DFT results

At the r2SCAN+D3(BJ) level, PtS$_4$Zr (No. 2) shows a volume of 21 Å³/atom.
According to DFT-PBEsol, AlCoGaY (No. 36) has a lattice constant a of 3.980 Å, a lattice constant b of 9.883 Å, a lattice constant c of 6.881 Å, a density of 6.002 g/cm³ and a mean distance to the nearest neighbour of 2.519 Å.
At the DFT-PBEsol level, AlIn$_5$P$_5$Sb (No. 156) (-1% uniaxial strain parallel to [1-100]) shows a volume of 26 Å³/atom.
At the r2SCAN+rVV10 level, ordered Sn$_{0.5}$Ge$_{0.5}$Se (No. 6) shows a volume of 26 Å³/atom.
At the MACE-MPA-0 (machine-learned potential) level, AlB$_2$Ni$_2$ (No. 65) shows a lowest optical phonon at the zone centre (negative if imaginary) of 101.9 cm⁻¹.
At the DFT-r2SCAN level, Co$_3$FeSc$_2$ (No. 166) (+1.6% (0001) biaxial strain, out-of-plane dimension fixed) shows a density of states within about 0.2 eV of the Fermi level of 0.692 states/eV per atom, a spin polarisation near the Fermi level of -48.94 % and a largest spin moment on one atom of 2.678 μB.
At the LAK level, Cr$_3$Ge$_2$V$_3$ (No. 25) (remark: doubtful: it includes the strain energy of another functional's geometry) shows an energy of formation of 0.0 eV/atom.
According to DFT (LDA), PSr (No. 194) (NiAs-type starting geometry) (remark: doubtful: it includes the strain energy of another functional's geometry) has an energy relative to the C2/m structure of 269.2 meV/atom.